DFT results

Compound, Symmetry, Functional, E_form [eV/atom]
K4Ta3NbO12, Amm2, DFT (r2SCAN), -2.89